We ran DFT-PBEsol on Br₃CsSr in Pnma and found that its cell volume per atom is 39.6 A^3/atom.